Computed values

[LAK on r2SCAN geometries] amorphous Ga-Zn oxide (Ga:Zn = 1:2), Ga atom (bonded to 4 O; 2.93 Å from the defect) at interstitial H (charge -1; as H on metal; nearest metals Zn at 1.6 Å, Zn at 2.0 Å, Zn at 2.4 Å, Ga at 2.5 Å and Ga at 2.9 Å) (remark: such values missed their lab check; a learned potential made the glass; usually not the lowest form at this charge; includes a lasting rearrangement of the glass): ⁷¹Ga C_Q = 15.2 MHz